Simulation summary

Compound  Space group  Case  Method  Cell parameter a [Å]  Cell parameter along the c axis [Å]  Mean distance between the dopant and its 12 nearest neighbours [Å]  Relative change in volume per atom [%]
TiCo2Al2  R3m  Au substituting for Co (next to 6 Al and 6 Co), 1 in 14  DFT-PBEsol  2.759  30.16  2.711  1.879